Calculated properties

Task: estimate the r²SCAN+U result for Co2Ni2O5Zn (R-3m, no. 166).
Answer: average volume per atom 9 Å³/atom

Task: estimate the HSE06 result for AlCOSc (R-3m, no. 166).
Answer: calculated min. direct gap 2.43 eV

Q: What does r²SCAN give for N4ThTi2 (P21/m, no. 11)?
A: The density is 6.77 g/cm³, the signed distance to the hull of all other phases (positive above) is 77 meV/atom and the cohesive energy is 6.60 eV/atom.

Task: estimate the HSE06 result for KAlO2 (Pna21).
Answer: calculated min. direct gap 5.67 eV